At the PET-OMat-S (machine-learned potential) level, trigonal HgZn2SeTe2 (space group P3m1, No. 156) shows a lowest optical phonon at the zone centre (negative if imaginary) of 25.04 cm⁻¹.